According to DFT-HSE06, Hf on Zr's site next to La on Zr's site in monoclinic ZrO2 (P21/c) (charge 0, spin 1/2, about C1 symmetry, nucleus: Zr with 7 O at 2.04 to 2.25 Å, 3.19 Å from the atom with the most spin) (remark: a lower, rearranged state exists; the isotropic part is numerically unsure by about 3 MHz; the isotropic part lacks core polarization) has an isotropic ⁹¹Zr hyperfine coupling a of 4.59 MHz. According to DD-PBE0 on HSE06 geometries, the F_O–Y_Zr pair in ordered Hf0.5Zr0.5O2 (#7) (polar orthorhombic phase, Hf and Zr in alternate (001) planes, charge +1, spin 1/2, on the O site with 1 Hf and 2 Zr at a mean 2.11 Å, about C1 symmetry, nucleus: Zr with 7 O at 1.99 to 2.27 Å, 3.11 Å from the atom with the most spin) (remark: a lower, rearranged state exists; the isotropic part is numerically unsure by about 3 MHz; the isotropic part lacks core polarization) has an isotropic ⁹¹Zr hyperfine coupling a of 2.40 MHz.